Simulation summary

crystal & symmetry & theory & result \\
\hline
CaMg2C3N6 & C2/m, monoclinic & GGA-PBEsol & density 2.434 g/cm³; mean distance to the nearest neighbour 1.493 Å; lattice constant a 5.862 Å; lattice constant b 10.16 Å; lattice constant c 5.158 Å; β of the conventional cell 112.1 ° \\
HfTa3C4 & Pm-3m, cubic & GGA-PBEsol & density 14.24 g/cm³; mean distance to the nearest neighbour 2.238 Å; lattice constant a 4.477 Å; mean distance from Ta to its 6 nearest neighbours 2.238 Å; mean distance from Hf to its 6 nearest neighbours 2.238 Å \\
RhIrAgCu & P3m1, trigonal & GGA-PBEsol & density 13.84 g/cm³; mean distance to the nearest neighbour 2.644 Å; lattice constant a 2.699 Å; lattice constant c 8.874 Å; mean distance from the Rh site to its 12 nearest neighbours 2.664 Å \\
NaIn2 & Fd-3m, cubic & GGA-PBEsol & density 5.162 g/cm³; mean distance to the nearest neighbour 3.239 Å; lattice constant a 8.663 Å; mean distance from the In site to its 6 nearest neighbours 3.063 Å \\